[PBEsol] tetragonal TaPt₁₄Cu (P4/mmm), Al-on-Pt substitution (Al_{Pt}) (site 5 of 5), 3.57% Al substitution: mean density of states in a window of roughly ±0.4 eV centred on EF = 0.937 states/eV per atom
[PBEsol] cubic Ca₂Rh (111) (Fm3̄m), t_film = 11.8 Å: E_surf = 0.60 J/m2
[RS-DDH] trigonal SrMn₂F₆ (P3̄1m): calculated largest energy gap near the Fermi level = 7.102 eV, calculated electronic gap between occupied and empty levels = 7.102 eV, max. atomic spin moment ms = 4.481 Bohr magnetons
[HSE06] Au6AgIn2Sb (Cm), neutral In vacancy (10-fold site), 30-atom cell: mean density of states in a window of roughly ±0.4 eV centred on EF = 0.268 states/eV per atom
[r²SCAN] scheelite-type strontium molybdate(VI) (I4₁/a), Ru-on-Sr substitution (Ru_{Sr}), site fraction 1/4: calculated largest energy gap near the Fermi level = 1.115 eV, calculated electronic gap between occupied and empty levels = 0.805 eV
[HSE06] orthorhombic Y₄Pd₃Cu (Pmm2), neutral Cu on the Y site (Cu_{Y}) (next to 2 Cu and 5 Pd), 32-atom supercell, referenced to the pure elements (remark: doubtful: it includes the strain energy of another functional's geometry): formation energy = 1.98 eV
[GAM] ScOF (P41212), P substituting for O, 1 in 16: total spin magnetic moment of the cell = 1 Bohr magnetons, max. atomic spin moment ms = 0.373 Bohr magnetons
[PBEsol] tetragonal NbMoCr₂C₂ (P4mm): C33 = 514.3 GPa, C44 = 133.9 GPa, Poisson's ratio from the Hill-averaged bulk and shear moduli = 0.265, longitudinal sound velocity vl (polycrystalline) = 7.949 km/s, isotropic aggregate VS = 4.494 km/s, ΘD (elastic) = 668.9 K